Calculated properties

CH3CHCH2 adsorbed on the Al-terminated RuAl(100) surface | optB88-vdW//rev-vdW-DF2 (remark: the same calculation in rev-vdW-DF2 missed its lab check) | adsorbate binding energy (negative = attractive): -0.96 eV | formation energy (reference species: CH4(g), H2(g)): 1.85 eV
SiH4 adsorbed on bare tetragonal SrTiO3(001), TiO2-ended, coverage 0.83 per nm², intact | HSE06-D3//r2SCAN+rVV10 (remark: not checked against measurements; the real surface's reconstruction is left out) | electronic adsorption energy ΔE_ads, exothermic negative: -1.66 eV
Cl* on Mo(110) with 5.3 pre-adsorbed O* per nm², 1.12 nm² surface supercell | RPBE//rev-vdW-DF2 (remark: the same calculation in rev-vdW-DF2 missed its lab check on clean surfaces) | adsorbate binding energy (negative = attractive): -3.53 eV | E_ads − E_ads(clean surface), positive if weaker: 0.30 eV
SOCl2 on Ru(0001) with every fcc hollow filled by H, coverage 0.99 × 10¹⁴ cm⁻², molecular state | rev-vdW-DF2 (remark: not checked against measurements) | electronic adsorption energy ΔE_ads, exothermic negative: -0.35 eV
Ni(PF3)4 adsorbed on hydroxylated α-Al2O3(0001), with 15.3 bridging OH per nm², coverage 0.73 per nm², intact | HSE06-D3//r2SCAN+rVV10 (remark: not checked against measurements) | electronic adsorption energy ΔE_ads, exothermic negative: -0.84 eV
AlN(10-10) with one OH on each top Al and one H on each top N, with adsorbed H2S, coverage 1.08 × 10¹⁴ cm⁻², molecular state | rev-vdW-DF2//r2SCAN+rVV10 (remark: not checked against measurements; the surface is metastable, as it has a lower form) | electronic adsorption energy ΔE_ads, exothermic negative: -0.33 eV
Mo(C6H6)2 adsorbed on Si0.5Ge0.5(100)-(2×1), with one H on each dimer atom, coverage 0.82 per nm², intact | rev-vdW-DF2//r2SCAN+rVV10 (remark: not checked against measurements; the gap nearly closes, so it's sensitive to the cell and method; one random arrangement of the alloy) | electronic adsorption energy ΔE_ads, exothermic negative: -0.55 eV
RuCp2 adsorbed on Si(100)-(2×1), with one OH and one H on each dimer, and every OH on the same side of the row, coverage 0.85 per nm², intact | CCSD(T)-corrected RPA+rSE//r2SCAN+rVV10 (remark: not checked against measurements) | electronic adsorption energy ΔE_ads, exothermic negative: -0.72 eV
adsorbed CO on bare Ir(111), coverage 0.98 × 10¹⁴ cm⁻², molecular state | vdW-DF2 (remark: the same calculation in r2SCAN+rVV10 missed its lab check) | electronic adsorption energy ΔE_ads, exothermic negative: -1.65 eV
HfCl4 on α-SiO2(0001) (quartz) with 9.7 F/nm², coverage 0.70 × 10¹⁴ cm⁻², molecular state | rev-vdW-DF2//r2SCAN+rVV10 (remark: not checked against measurements) | electronic adsorption energy ΔE_ads, exothermic negative: -0.31 eV
adsorbed HfBr4 on the O-terminated TiN(111) surface, where O fully occupies the next N layer and every third O carries one H, coverage 1.08 × 10¹⁴ cm⁻², molecular state | vdW-DF2 (remark: not checked against measurements; an idealized termination) | electronic adsorption energy ΔE_ads, exothermic negative: -0.87 eV
GaMe3 adsorbed on bare rutile TiO2(110), coverage 0.87 × 10¹⁴ cm⁻², molecular state | r2SCAN+rVV10 (remark: not checked against measurements; depends on the slab's thickness; at best metastable, as a reacted form is lower in r2SCAN+rVV10) | electronic adsorption energy ΔE_ads, exothermic negative: -0.89 eV
VCp2 adsorbed on bare Cu(111), coverage 1.14 × 10¹⁴ cm⁻², molecular state | vdW-DF2 (remark: the same calculation in r2SCAN+rVV10 missed its lab check) | electronic adsorption energy ΔE_ads, exothermic negative: -0.47 eV
aniline/W(110) adsorption system with a clean substrate surface, coverage 0.88 × 10¹⁴ cm⁻², molecular state | vdW-DF2 (remark: the same calculation in r2SCAN+rVV10 missed its lab check) | electronic adsorption energy ΔE_ads, exothermic negative: -1.18 eV
EtSH adsorbed on bare wurtzite ZnO(10-10), coverage 0.75 × 10¹⁴ cm⁻², molecular state | ωB97M-V//r2SCAN+rVV10 (remark: not checked against measurements; at best metastable, as a reacted form is lower in r2SCAN+rVV10) | electronic adsorption energy ΔE_ads, exothermic negative: -1.16 eV
Al(CH3)3 on the Al/Co-terminated (110) surface of CoAl | rev-vdW-DF2 (remark: this method missed its lab check; some starts fell apart, so it may be short-lived) | adsorbate binding energy (negative = attractive): -1.33 eV | ΔEf (vs. Al(s), CH4(g), H2(g)): 0.68 eV
N2 adsorbed on Ni/Si-terminated NiSi(010) (axes b < a < c) | rev-vdW-DF2 (remark: this method missed its lab check) | adsorbate binding energy (negative = attractive): -0.34 eV | formation energy (reference species: NH3(g), H2(g)): 1.34 eV
atomic H adsorbed on β-Si3N4(0001) with 6.0 F and 6.0 NH per nm², 0.67/nm² coverage | ωB97M-V//r2SCAN+rVV10 (remark: not checked against measurements) | electronic adsorption energy ΔE_ads, exothermic negative: 0.04 eV | adsorption energy relative to ½ H2: 2.40 eV
CH3CCH on the Si-terminated IrSi(011) surface (axes b < a < c) | RPBE//rev-vdW-DF2 (remark: the same calculation in rev-vdW-DF2 missed its lab check) | adsorbate binding energy (negative = attractive): -1.30 eV | formation energy (reference species: CH4(g), H2(g)): 3.66 eV
Cu(dmap)2 adsorbed on Al-terminated θ-CuAl2(001) precovered with 1.6 dmap per nm², 1.83 nm² cell, dmap: 1-dimethylamino-2-propoxide | RPBE//rev-vdW-DF2 (remark: the same calculation in rev-vdW-DF2 missed its lab check on clean surfaces; the layer rearranges into a higher form than its reference, and a lower one may exist) | adsorbate binding energy (negative = attractive): -1.03 eV | E_ads − E_ads(clean surface), positive if weaker: 1.65 eV
SF6 bound to hydroxylated monoclinic ZrO2(-111), areal density of bridging OH 4.5/nm², coverage 0.75 × 10¹⁴ cm⁻², molecular state | ωB97M-V//r2SCAN+rVV10 (remark: not checked against measurements) | electronic adsorption energy ΔE_ads, exothermic negative: -0.42 eV
TiF4 adsorbate on a Si/Ti-terminated (131) slab of C54-type TiSi2 (bulk axes a < b < c) | rev-vdW-DF2 (remark: this method missed its lab check; some starts fell apart, so it may be short-lived) | adsorbate binding energy (negative = attractive): -2.57 eV | ΔEf (vs. Ti(s), HF(g), H2(g)): -8.27 eV
cyclo[CH(SiCl3)CHCHCHCH] adsorbed on Si-terminated NbSi2(10-12) | rev-vdW-DF2 (remark: this method missed its lab check) | adsorbate binding energy (negative = attractive): -1.38 eV | formation energy relative to HCl(g), SiH4(g), CH4(g) and H2(g): 2.05 eV
MoOCl4 on the Mo/Si-terminated (110) surface of tetragonal MoSi2 | RPBE//rev-vdW-DF2 (remark: the same calculation in rev-vdW-DF2 missed its lab check) | adsorbate binding energy (negative = attractive): -3.04 eV | E_form using solid Mo and HCl, H2O and H2 gases as references: -3.72 eV
AlH2(EtCp) adsorbed on Al/Ir-terminated IrAl(110) | r2SCAN+rVV10//rev-vdW-DF2 (remark: the same calculation in rev-vdW-DF2 missed its lab check; a bond is so stretched that an adsorbate may be little more than its pieces; a pose with a barely broken bond is lower; some starts fell apart, so it may be short-lived) | adsorbate binding energy (negative = attractive): -3.84 eV | ΔEf (vs. Al(s), CH4(g), H2(g)): 4.88 eV
Al(MeCp) adsorbed on Al/Sc-terminated Al3Sc(111) | r2SCAN+rVV10//rev-vdW-DF2 (remark: the same calculation in rev-vdW-DF2 missed its lab check) | adsorbate binding energy (negative = attractive): -2.25 eV | ΔEf (vs. Al(s), CH4(g), H2(g)): 6.08 eV
AlCl3 adsorbed on hydroxylated bixbyite In2O3(111), with 3.4 bridging OH per nm², coverage 0.56 per nm², intact | ωB97M-V//r2SCAN+rVV10 (remark: not checked against measurements; counts from the monomer, though the vapour can be largely dimers; at best metastable, as a reacted form is lower in r2SCAN+rVV10) | electronic adsorption energy ΔE_ads, exothermic negative: -3.32 eV
SiHBr3 adsorbed on Si-terminated TaSi2(10-12) | rev-vdW-DF2 (remark: this method missed its lab check) | adsorbate binding energy (negative = attractive): -0.50 eV | ΔE_form with HBr, SiH4 and H2 gases as the energy reference: -2.79 eV
C2H2 adsorbed on Rh(111) | optB88-vdW//rev-vdW-DF2 (remark: the same calculation in rev-vdW-DF2 missed its lab check) | adsorbate binding energy (negative = attractive): -2.71 eV | formation energy (reference species: CH4(g), H2(g)): 1.72 eV
MeSH adsorbed on bare cubic TaN(100), distorted, coverage 0.65 × 10¹⁴ cm⁻², molecular state | vdW-DF2 (remark: the same calculation in r2SCAN+rVV10 missed its lab check; the thin slab distorts; the surface is metastable, as it has a lower form) | electronic adsorption energy ΔE_ads, exothermic negative: -0.80 eV
TaF3 adsorbed on the Al-terminated Al3Ta(110) surface | rev-vdW-DF2 (remark: this method missed its lab check) | adsorbate binding energy (negative = attractive): -3.35 eV | ΔEf (vs. Ta(s), HF(g), H2(g)): -4.01 eV
CH3F adsorbed on a bare NiAl(110) slab, coverage 1.08 × 10¹⁴ cm⁻², molecular state | vdW-DF2 (remark: the same calculation in r2SCAN+rVV10 missed its lab check) | electronic adsorption energy ΔE_ads, exothermic negative: -0.23 eV